Task: estimate the DFT-LDA result for the (111) face of Au1 Sn2 (space group Fm3̄m, #225) (d_slab = 7.7 Å).
Answer: workfunction 4.21 eV

Task: estimate the DFT (PBE) result for the (11-20) surface of ZrNbSi2 (space group R-3m) (3.7 Å film).
Answer: workfunction 4.14 eV

Task: estimate the DFT (PBEsol) result for the (100) face of ordered In₀.₂Ga₀.₈ (space group P4/nbm, #125) (d_slab = 8.6 Å).
Answer: workfunction 4.08 eV

Q: What does DFT (PBEsol) give for a film with its surfaces parallel to the (001) planes of Ni1 Si1 (thickness: approx. 14 Å)?
A: The workfunction is 4.48 eV.

Q: What does DFT (PBEsol) give for the (001) face of B1 Co1 (space group Pnma, #62) (d_slab = 3.9 Å)?
A: The workfunction is 5.34 eV.

Q: What does DFT (PBE) give for the (10-10) surface of MoRuP (space group P-62m) (15.7 Å film)?
A: The workfunction is 4.08 eV.

Task: estimate the DFT (PBEsol) result for the (110) face of Au4 V1 (space group I4/m, #87) (d_slab = 13.6 Å).
Answer: workfunction 5.01 eV

Task: estimate the PW91 result for a film with its surfaces parallel to the (010) planes of Co1 Ni1 Si2 (roughly 12 angstroms thick, using the ordered phase's crystallographic axes, outermost cobalt atoms replaced by ruthenium).
Answer: workfunction 3.99 eV

Task: estimate the DFT (r2SCAN) result for the (101̄0) face of Ru3 Si2 V1 Zr3 (space group P6̄2m, #189) (d_slab = 11.5 Å).
Answer: workfunction 3.44 eV

Task: estimate the DFT (PBEsol) result for the (112̄0) face of Se1 Sn3 Te2 (space group P3̄m1, #164) (d_slab = 6.7 Å).
Answer: workfunction 4.14 eV

Task: estimate the DFT (r2SCAN) result for the (11-20) surface of AlB2-type HfB2 (space group P6/mmm) (10.9 Å film).
Answer: workfunction 4.44 eV
Experiment gives HfB2 (P6/mmm) a work function of 3.6 eV (298 K).

Q: What does revPBE+D3(BJ) give for the (110) surface of beta-brass (CuZn) (space group Pm-3m) (6.3 Å film)?
A: The workfunction is 4.50 eV.

Q: What does DFT (PBEsol) give for the (0001) face of hexagonal close-packed Ag (d_slab = 16.4 Å) (remark: doubtful: the k-mesh, or the interpolation on it, may be too coarse)?
A: The workfunction is 4.66 eV.
As measured, Ag (fcc, Fm-3m) has a work function of 4.3 eV.

Q: What does r2SCAN+SOC give for the (110) face of Si2 Th1 (space group I4₁/amd, #141) (d_slab = 4.3 Å)?
A: The workfunction is 3.64 eV.

Q: What does DFT (PBE) give for a film with its surfaces parallel to the (010) planes of C2 La1 Ni1 (roughly 9 angstroms thick, using the ordered phase's crystallographic axes, outermost carbon atoms replaced by silicon)?
A: The workfunction is 4.17 eV.

Q: What does DFT (PBE) give for a film with its surfaces parallel to the (101̄0) planes of ordered Ta₀.₅Nb₀.₅N (approx. thickness 10 Å, C instead of the outermost N)?
A: The workfunction is 4.51 eV.